Within HSE06, a L12 FePd3(311) slab (d_slab = 3.5 Å) (remark: doubtful: the cells may be in different spin or electronic states, so their differences needn't come from the stated change) is found to have an E_vac − EF of 4.3 eV. Within MVS, the (100) surface of UPAs in P4/nmm (9.5 Å film) (remark: doubtful) is found to have an E_vac − EF of 4.2 eV. a Zr2Ag3(110) slab in I4/mmm (d_slab = 4.7 Å) was studied in LDA, where its E_vac − EF equals 4.3 eV. a Ca2AgCu2(010) slab in C2/c (d_slab = 8.4 Å) was studied in HSE06, where its E_vac − EF equals 3.1 eV.